Calculated properties

Task: estimate the r2SCAN result for Hf2N2S (P-3m1).
Answer: shear modulus 88 GPa and elastic modulus (E) 227 GPa